Simulation summary

YSi (P21/m) by HSE06 hybrid DFT -> compression modulus 95 GPa
Mo2VO6 (P42/mnm) by DFT (PBEsol) (remark: doubtful) -> compression modulus 273 GPa